Computed values

- triclinic ordered Cd0.5Hg0.5Se0.5Te0.5 (No. 1), Cu_Hg center (site 2 of 3), 1 in 9: DFT (r2SCAN) theoretical energy gap between occupied and unoccupied states 0.000 eV